First-principles data

Zr₃TeSe₂ (R32) by SevenNet-0 (machine-learned potential) -> mean atomic volume 21.9 Å³ per atom
ScNaSe₂ (R3m) by HSE06 -> mean atomic volume 25.6 Å³ per atom